Formula & Symmetry & Theory & Remark & Result \\
\hline
UK$_{5}$S$_{5}$ & C2/m, monoclinic & r2SCAN+rVV10 & - & mean Bader charge (K) 0.80 e; mean Bader charge (U) 2.21 e; mean Bader charge (S) -1.24 e \\
La2RhAl4Ge2 & I4/mmm & r²SCAN & metallic, and in good metals electrons carry most of the heat & bulk over shear modulus 1.56; longitudinal sound speed 5.32 km/s; transverse sound speed 3.13 km/s; mean sound speed 3.47 km/s; Debye temperature 375 K; minimum lattice thermal conductivity 0.85 W/(m K) \\